Computed values

When gaseous Sn(iPr)(NMe2)3 (name: tris(dimethylamido)(isopropyl)tin) is calculated with ωB97M-V without VV10//ωB97X-D3(BJ) (remark: not checked against measurements), the mean static electronic polarisability is 26.4 Å^3.

When the dissociation of an isolated SiClBr$_2$ molecule into SiClBr and Br⁻ upon capture of a free electron is calculated with CCSD(T)//ωB97X-D3(BJ) (remark: not checked against measurements), the 0 K thermochemical limit for the reaction is -1.17 eV.

We ran TASK on a Mo vacancy near the interface of h-BN on monolayer MoS2 (3.1 Å deep in single-layer MoS$_2$ (interface 2), S-coordinated site, CN = 6) (remark: one site in one model; shallow levels aren't counted; the carrier is trapped on other atoms nearby; a broken-symmetry spin state) and found that its stable charge q (E$_F$ at the ML MoS$_2$ VBM) is 0.00 e and its energetically most favourable defect charge with the Fermi level at the CB edge of a single MoS$_2$ layer is -2 e.

When the reaction B-C + NH3 → B-NH2 + H-C of one molecule with one B-C bond in amorphous SiBCN with 8 at.% H (Si$_{28}$B$_{24}$N$_{54}$C$_8$H$_{10}$ model) (single typical site: bond length 1.55 Å, B under attack with 2 N and 1 C neighbors, departing C with 2 B and 2 Si neighbors at 99°, 111° and 118° to the bond) is calculated with transition-state theory on r2SCAN+rVV10 (remark: not checked against measurements; the glass is a bond-switching model; other bonds change too; this glass's gap and easiest reactions may be those of defects; may be several orders of magnitude too high; includes the molecule's move from another atom, where it may react more easily; no tunnelling or back reaction), the log₁₀ k (k in s⁻¹, from the reactant complex, 25 °C) is -33.3.

We ran RPBE + harmonic transition-state theory on rescaled rev-vdW-DF2 geometries and vibrations on inward transport of nitrogen atoms at the (110)-oriented rhodium surface (θ_N = 1.6 atoms/nm², lowest surface minimum → lowest subsurface minimum ≤ 2.15 Å deep) and found that its decimal logarithm of the rate constant k in reciprocal seconds at 200 °C is 1.8, its decimal logarithm of the rate constant k in reciprocal seconds at 300 °C is 3.7 and its decimal logarithm of the rate constant k in reciprocal seconds at 400 °C is 5.0.

We ran HSE06 on r2SCAN+rVV10 geometries on polar orthorhombic HfO$_2$ (space group Pca2₁) ((001) film, -1% biaxial strain, lowest-barrier unconstrained switching path found, 32 f.u.) (remark: not checked against measurements) and found that its ferroelectric switching energy barrier is 38.0 meV per formula unit.

We ran r2SCAN meta-GGA on an O atom (bonded to 1 In and 3 Ga; 2.94 Å from the defect) at interstitial H (charge -1; as H on metal; nearest metals Ga at 1.7 Å, In at 2.3 Å, Ga at 2.5 Å, Ga at 2.6 Å and Zn at 3.1 Å) in amorphous InGaZnO4 (cooled at 270 K/ps) (remark: not checked against measurements; a learned potential made the glass; usually not the lowest form at this charge; without the cell's charged background, about 0.2 eV higher per unit of positive charge; with the core hole its sign may differ) and found that its initial-state O 1s core-level shift (CLS) from the mean O binding energy in the defect-free film is 0.28 eV and its ΔE$_B$(O 1s, initial state) with respect to the same site in the defect-free cell is -0.03 eV.

When a substitutional Se impurity at the N site ($\mathrm{Se_{N}}$) in β-Si$_3$N$_4$ (nitrogen site having 3 silicon neighbours, mean distance 1.73 Å, excess of spin-up over spin-down worth 0 μB at charge +1 and 1 μB at charge 0, charge +1 relaxed to a metastable form) is calculated with HSE06 hybrid DFT (remark: one charge is never the lowest (negative U); one vibration describes it poorly; such barriers missed their lab check, and real ones can be far lower), the classical hole-capture energy barrier from the crossing of the configuration-coordinate curves, initial charge 0 is 0.60 eV.

We ran HSE06-D3(BJ)//r2SCAN+rVV10 on the reaction GeH4(g) → GeH3* + H* (dissociative adsorption) at the two atoms of one dimer (bare Ge and bare Ge) on clean 2-layer Ge/Si(001)-2×1 (2.36 nm² surface cell) (remark: r2SCAN+rVV10 missed its lab check on barriers) and found that its activation energy with respect to the adsorbed reactant is 0.75 eV, its E$_{TS}$ relative to separated reactants is 0.29 eV, its activation energy for the back reaction is 2.03 eV and its overall activation energy, largest rise from any state to a later one is 0.75 eV.

We ran harmonic transition-state theory on optB88-vdW//rev-vdW-DF2 on the bond-breaking step MoO$_2$Cl$_2$* → MoOCl$_2$* + O* on chlorine-precovered molybdenum (110), 8.0 Cl nm⁻² (surface cell area 1.12 nm²) (remark: the same calculation in rev-vdW-DF2 missed its lab check on clean surfaces' barriers; the layer rearranges into a higher form than its reference, and a lower one may exist; the saddle has no imaginary mode on a rigid slab; may be too fast, as any rise to the separated fragments isn't counted) and found that its log10 of the forward rate constant in s⁻¹ at 200 °C is 5.1, its log10 of the forward rate constant in s⁻¹ at 300 °C is 6.4 and its log10 of the forward rate constant in s⁻¹ at 400 °C is 7.3.

We ran rev-vdW-DF2 on the reaction MoO2(NH)* → MoO2* + NH* on Mo/N-terminated β-Mo2N(001) and found that its d$_{TS}$(Mo-N), breaking bond is 2.79 Å, its ν$_{imag}$ of the transition state (magnitude, slab frozen) is 142 1/cm, its net Bader charge on the adsorbate in the activated complex is -1.62 e and its ZPE difference between transition state and initial state is -0.03 eV.

When (cyclopentadienyl)tris(dimethylamido)hafnium adsorbed on OH-terminated amorphous SiO$_2$ (4.1 OH nm⁻²) (1.45 nm² supercell) is calculated with r2SCAN+rVV10 (remark: one patch of a glass that a learned potential made; the slab has a lower form), the μ$_{cell}$(after adsorption) − μ$_{cell}$(before adsorption), positive for the positive end outward is 0.38 e Å, the ZPVE contribution to the adsorption energy is 0.06 eV and the entropy of adsorption in the harmonic approximation at 250 °C and 1 bar is -245 J/(mol K).

When Ag on Au's site in Au (Fm-3m) is calculated with RPBE + defect scattering theory (remark: spin-orbit coupling would change it), the residual resistivity per atomic percent in the dilute limit is 0.253 μΩ cm per at.%.

When a shorted capacitor of polar (Pca21) HfO2 (001) between Ni-ended NiSi2(001) electrodes (8 cation planes thick, fluorite-type NiSi2 strained to fit the film, abrupt single-domain model, polarization counted from cubic fluorite) is calculated with r2SCAN+rVV10 (remark: not checked against measurements), the lowest eigenvalue of the in-plane strain tensor of the electrode matched to the film (tension positive) is -6.7 % and the algebraically larger principal strain of the electrode made commensurate with the film (compression negative) is -2.8 %.

When an O atom (neighbours Ga at 1.86 Å (which has 4 O), Ga at 1.89 Å (4 O), Ga at 2.20 Å (4 O); 1.62 Å from the defect) at an O vacancy (charge +1; the missing O was bonded to 3 Ga; nearest metals Ga at 1.6 Å, Ga at 1.9 Å, Ga at 2.1 Å, Zn at 3.2 Å and Ga at 3.2 Å) in amorphous gallium-zinc oxide (2:1 Ga:Zn) is calculated with HSE06 on r2SCAN geometries (remark: a learned potential made the glass; this form is never the stable one in HSE06), the spin-up minus spin-down s-electron count in the atomic PAW sphere is 0.013 electrons and the p-orbital spin population in the atom's PAW sphere is 0.078 electrons.

When the gas-phase dissociative electron attachment e⁻ + Hmmp → CH3OCH2C(CH3)OH⁻ + CH3 (parent molecule: 1-methoxy-2-methyl-2-propanol) is calculated with CCSD(T)//ωB97X-D3(BJ) (remark: not checked against measurements), the 0 K thermochemical limit for the reaction is 3.53 eV.

When gaseous NiHF⁻ (doublet, anion of: fluorohydridonickel) is calculated with ωB97X-D3(BJ), the harmonic frequency 1 of 3 (lowest to highest) is 369 1/cm, the harmonic frequency 2 of 3 (lowest to highest) is 494 1/cm and the harmonic frequency 3 of 3 (lowest to highest) is 1626 1/cm.

We ran rev-vdW-DF2 on the surface step C$_2$H$_5$(ads) → CH$_3$CH(ads) + H(ads) on CsCl-structured RuSi(110) with mixed Ru/Si termination (remark: this method missed its lab check) and found that its E$_{TS}$ − E$_{IS}$, with the adsorbed reactant as initial state is 0.67 eV.

We ran harmonic transition-state theory on r2SCAN+rVV10//rev-vdW-DF2 on the reaction Ru(chd)(CO)* → Ru(chd)* + CO* on Ru(10-11) (chd: 1,3-cyclohexadiene) (remark: the same calculation in rev-vdW-DF2 missed its lab check on barriers; the barrier may be far too high, as the path may not begin at the reactant's lowest pose) and found that its log10 of the forward rate constant in s⁻¹ at 200 °C is 2.5, its log10 of the forward rate constant in s⁻¹ at 300 °C is 4.5, its log10 of the forward rate constant in s⁻¹ at 400 °C is 6.0 and its log10 k$_b$ (s⁻¹ per site, unit coverages) at 300 °C is 6.4.

When chlorine at a Σ = 7 (111) twist boundary in an fcc copper bicrystal (Cu-site substitution at the loosest site, GB area per solute 1.16 nm²) is calculated with r2SCAN meta-GGA (remark: this method missed its lab check), the energy of the segregated solute minus that of the solute on a substitutional site in bulk Cu is -0.61 eV.

We ran rev-vdW-DF2//r2SCAN+rVV10 on CH$_2$ on Si(100)(2×1) with a single OH and a single H on each dimer, the OH groups aligned on one side of the row (coverage 0.85 per nm², reacted: its C on 2 Si, inserted into a surface bond, and in the surface 1 Si-Si bond opened) (remark: not checked against measurements; other products may be lower) and found that its energy of reactive adsorption from the gas phase, negative for exothermic adsorption is -4.99 eV.

We ran B2GP-PLYP-D3(BJ)//ωB97X-D3(BJ) on the gas-phase dissociative electron attachment e⁻ + InMe2Cl → InMeCl + CH3⁻ (remark: not checked against measurements) and found that its 0 K thermochemical limit for the reaction is 2.64 eV.

When a substitutional Cu impurity at the Si site ($\mathrm{Cu_{Si}}$) in 4H-SiC (4H polytype, charge +1, spin 1, on the hexagonal site of Si, about C1 symmetry, nucleus: C with 4 Si at 1.88 to 1.89 Å, 2.98 Å from the atom with the most spin) is calculated with DD-PBE0 on HSE06 geometries, the isotropic HFCC for ¹³C is 5.06 MHz, the axial component b of the carbon-13 hyperfine tensor (A∥ = a + 2b) is 2.37 MHz and the spin-up minus spin-down electron count in the atom's Voronoi cell is 0.041 electrons.

We ran RPBE//rev-vdW-DF2 on the reaction cyclo[CCCH2CH2CCHCH2CH]* + O* → cyclo[CCCH2CHCCHCH2CH]* + OH* on Ir(111) (remark: not checked against measurements) and found that its surface reaction energy ΔE, each adsorbate in its own cell is 0.38 eV.